DFT results

compound & space group & functional & remark & volume [A^3/atom] \\
\hline
Ru$_{6}$CuIr$_{2}$Co$_{6}$ & Cm & DFT-PBEsol & not the ground state & 12 \\
TaWMo$_{4}$RuIr & Pmm2 & vdW-DF3-opt1 & - & 15 \\
TaAu$_{2}$Cu & P4mm & PET-OMAD-S (machine-learned potential) & - & 16 \\
BaSrRu$_{2}$Te$_{2}$O$_{12}$ & C2 & HISS & - & 15 \\
Cd$_{4}$HgSeTe$_{4}$ & Cm & DFT-PBEsol & doubtful: it relaxed to a cell whose proportions differ from the given one's by over 8% & 33 \\
Ba$_{2}$ZnSeO$_{6}$ & Fm$\bar{3}$m & DFT-HSE06 & - & 13 \\
LiTaIrAl & F$\bar{4}$3m & DFT-r2SCAN & - & 14 \\
HfTiSnSe$_{5}$S & Cm & HSE06+D3 & - & 25 \\
Y$_{3}$MnAl$_{3}$Ge$_{2}$ & P$\bar{6}$2m & DFT-PBEsol & - & 19 \\
BaZnS$_{2}$ & P4$_{2}$/m & MACE-MPA-0 (machine-learned potential) & - & 33 \\
ZnAg$_{4}$ & Immm & DFT-r2SCAN & - & 17 \\
AgCuSb & I4/mmm & DFT-PBEsol & - & 18 \\
MgScPd$_{4}$Ga$_{2}$ & R$\bar{3}$m & DFT-r2SCAN & - & 15 \\
In$_{3}$Al$_{2}$P$_{3}$Sb$_{2}$ & Cm & DFT-r2SCAN & - & 27 \\
GaIn$_{5}$P$_{3}$Sb$_{3}$ & Pmm2 & DFT-PBEsol & - & 29 \\
Zr$_{3}$Hf$_{2}$TiPd$_{6}$ & Cmmm & PET-MAD-S 1.6 (machine-learned potential) & - & 18 \\
Ag4Al3GaTe8 & Cm & DFT-r2SCAN & - & 31 \\
Hg$_{2}$Zn$_{3}$STe$_{4}$ & Cm & Stillinger-Weber (force field) & - & 29 \\
Cu2MnGeTe4 & Fmm2 & SevenNet-0 (machine-learned potential) & - & 28 \\
Hf$_{2}$WPt & Cmmm & PET-OMat-S (machine-learned potential) & - & 18 \\
Mg4Sc6HfZr & I4/mmm & DFT-r2SCAN & - & 24 \\
BaZn$_{2}$Sb$_{2}$ & P4/nmm & PET-OMat-S (machine-learned potential) & - & 27 \\
BaCa$_{2}$O$_{3}$ & P$\bar{3}$m1 & DFT-r2SCAN & - & 16 \\
Co$_{7}$CuAg$_{2}$ & Amm2 & EAM (force field) & - & 13 \\
Y$_{2}$PtTe & R$\bar{3}$m & DFT-PBEsol & - & 26 \\
BeZnS$_{2}$ & Cm & PET-MAD-S 1.6 (machine-learned potential) & - & 17 \\
CsF$_{2}$ & I4/mmm & r2SCAN+SOC & - & 21 \\
Ca3MgS3O & Amm2 & MACE-MPA-0 (machine-learned potential) & - & 21 \\
Ag$_{3}$AuC$_{4}$N$_{4}$S$_{4}$ & P1 & DFT-r2SCAN & - & 18 \\
Pt$_{2}$NiPdS$_{8}$ & P$\bar{1}$ & rVV10 & - & 18 \\
CoPdSb$_{2}$ & P$\bar{3}$m1 & r2SCAN+rVV10 & - & 18 \\
LaTaN2O & Fmmm & DFT-PBEsol & - & 13 \\